Simulation summary

compound & space group & functional & result \\
\hline
Sc$_2$ZrGaN & P4/mmm, #123 & DFT-PBEsol & second-order elastic constant C$_{33}$ 304.8 GPa; second-order elastic constant C$_{44}$ 77.94 GPa; direction-averaged Drude plasma frequency 3.771 eV; intraband plasma energy for polarisation parallel to the basal plane 3.613 eV; intraband plasma energy for polarisation parallel to the c axis 4.068 eV; orientationally averaged ρλ figure of merit 15.52 10⁻¹⁶ Ω m² \\
Rb$_2$PdF$_6$ & P-3m1, #164 & DFT-HSE06 & second-order elastic constant C$_{33}$ 28.87 GPa; second-order elastic constant C$_{44}$ 6.36 GPa; Poisson's ratio (Voigt–Reuss–Hill average) 0.307; longitudinal sound speed in the polycrystalline material 2.820 km s⁻¹; speed of sound (shear waves, polycrystal) 1.487 km s⁻¹; Debye temperature from elastic constants 192.7 K \\
V$_4$SnB$_2$Se & P-6m2, #187 & DFT-PBEsol & second-order elastic constant C$_{33}$ 285.4 GPa; second-order elastic constant C$_{44}$ 142.8 GPa; Poisson's ratio (Voigt–Reuss–Hill average) 0.241; longitudinal sound speed in the polycrystalline material 6.740 km s⁻¹; speed of sound (shear waves, polycrystal) 3.936 km s⁻¹; Debye temperature from elastic constants 553.9 K \\
WPtCd & P4/nmm, #129 & DFT-r2SCAN & second-order elastic constant C$_{33}$ 204.3 GPa; second-order elastic constant C$_{44}$ 14.88 GPa; Poisson's ratio (Voigt–Reuss–Hill average) 0.375; longitudinal sound speed in the polycrystalline material 3.659 km s⁻¹; speed of sound (shear waves, polycrystal) 1.635 km s⁻¹; Debye temperature from elastic constants 214.1 K \\
V$_2$MoPd & P4/nmm, #129 & DFT-PBEsol & second-order elastic constant C$_{33}$ 293.0 GPa; second-order elastic constant C$_{44}$ 31.23 GPa; Poisson's ratio (Voigt–Reuss–Hill average) 0.389; longitudinal sound speed in the polycrystalline material 5.636 km s⁻¹; speed of sound (shear waves, polycrystal) 2.402 km s⁻¹; Debye temperature from elastic constants 335.7 K \\
Bi$_2$CrInO$_6$ & R3, #146 & DFT-PBEsol & second-order elastic constant C$_{33}$ 138.9 GPa; second-order elastic constant C$_{44}$ 52.62 GPa; max. atomic spin moment m$_s$ 2.470 Bohr magnetons; Poisson's ratio (Voigt–Reuss–Hill average) 0.328; longitudinal sound speed in the polycrystalline material 4.610 km s⁻¹; speed of sound (shear waves, polycrystal) 2.335 km s⁻¹ \\
LuTaN$_2$ & P6$_3$/mmc, #194 & DFT-PBEsol & second-order elastic constant C$_{33}$ 547.4 GPa; second-order elastic constant C$_{44}$ 201.9 GPa; Poisson's ratio (Voigt–Reuss–Hill average) 0.215; longitudinal sound speed in the polycrystalline material 6.192 km s⁻¹; speed of sound (shear waves, polycrystal) 3.729 km s⁻¹; Debye temperature from elastic constants 546.3 K \\
MoB$_3$ & R-3m, #166 & DFT-r2SCAN & second-order elastic constant C$_{33}$ 431.8 GPa; second-order elastic constant C$_{44}$ 254.4 GPa; Poisson's ratio (Voigt–Reuss–Hill average) 0.173; longitudinal sound speed in the polycrystalline material 10.07 km s⁻¹; speed of sound (shear waves, polycrystal) 6.334 km s⁻¹; Debye temperature from elastic constants 991.9 K \\
BaPt$_3$Ga$_4$ & P4/mmm, #123 & DFT-PBEsol & second-order elastic constant C$_{33}$ 136.7 GPa; second-order elastic constant C$_{44}$ 33.92 GPa; Poisson's ratio (Voigt–Reuss–Hill average) 0.392; longitudinal sound speed in the polycrystalline material 3.540 km s⁻¹; speed of sound (shear waves, polycrystal) 1.490 km s⁻¹; Debye temperature from elastic constants 186.6 K \\
Ba2Pb2As2O & I4/mmm & DFT-PBEsol & second-order elastic constant C$_{33}$ 89.37 GPa; second-order elastic constant C$_{44}$ 18.23 GPa; Poisson's ratio (Voigt–Reuss–Hill average) 0.268; longitudinal sound speed in the polycrystalline material 3.406 km s⁻¹; speed of sound (shear waves, polycrystal) 1.916 km s⁻¹; Debye temperature from elastic constants 208.4 K \\
Pt$_4$Pd$_6$LiAu & I4/mmm, #139 & DFT-PBEsol & second-order elastic constant C$_{33}$ 248.1 GPa; second-order elastic constant C$_{44}$ 84.43 GPa; Poisson's ratio (Voigt–Reuss–Hill average) 0.357; longitudinal sound speed in the polycrystalline material 4.315 km s⁻¹; speed of sound (shear waves, polycrystal) 2.033 km s⁻¹; Debye temperature from elastic constants 278.1 K \\
BaMgCu$_2$Si$_2$ & P-3m1, #164 & DFT-PBEsol & second-order elastic constant C$_{33}$ 119.3 GPa; second-order elastic constant C$_{44}$ 40.71 GPa; direction-averaged Drude plasma frequency 4.648 eV; intraband plasma energy for polarisation parallel to the basal plane 5.000 eV; intraband plasma energy for polarisation parallel to the c axis 3.849 eV; orientationally averaged ρλ figure of merit 13.33 10⁻¹⁶ Ω m² \\
Ti$_4$Cu & I4/mmm, #139 & DFT-PBEsol & second-order elastic constant C$_{33}$ 160.9 GPa; second-order elastic constant C$_{44}$ 72.19 GPa; direction-averaged Drude plasma frequency 3.101 eV; intraband plasma energy for polarisation parallel to the basal plane 3.310 eV; intraband plasma energy for polarisation parallel to the c axis 2.635 eV; orientationally averaged ρλ figure of merit 13.19 10⁻¹⁶ Ω m² \\
Hf4Cr & I4/m & DFT-PBEsol & second-order elastic constant C$_{33}$ 215.3 GPa; second-order elastic constant C$_{44}$ 40.30 GPa; Poisson's ratio (Voigt–Reuss–Hill average) 0.352; longitudinal sound speed in the polycrystalline material 3.551 km s⁻¹; speed of sound (shear waves, polycrystal) 1.696 km s⁻¹; Debye temperature from elastic constants 211.8 K \\
Ta$_3$Nb$_2$Rh & P4/mmm, #123 & DFT-PBEsol & second-order elastic constant C$_{33}$ 316.3 GPa; second-order elastic constant C$_{44}$ 62.75 GPa; direction-averaged Drude plasma frequency 5.796 eV; intraband plasma energy for polarisation parallel to the basal plane 6.307 eV; intraband plasma energy for polarisation parallel to the c axis 4.609 eV; orientationally averaged ρλ figure of merit 8.673 10⁻¹⁶ Ω m² \\
V4CrNi & P4/mmm & DFT-PBEsol & second-order elastic constant C$_{33}$ 314.2 GPa; second-order elastic constant C$_{44}$ 46.49 GPa; Poisson's ratio (Voigt–Reuss–Hill average) 0.385; longitudinal sound speed in the polycrystalline material 6.403 km s⁻¹; speed of sound (shear waves, polycrystal) 2.773 km s⁻¹; Debye temperature from elastic constants 405.2 K \\